Simulation summary

r²SCAN gives Ti5Ga2As (#38) a spectral width of the hyperbolic regime of 0.00 eV and a mean imaginary dielectric constant ε₂ due to interband transitions at wavelengths of 800 to 2500 nm of 35.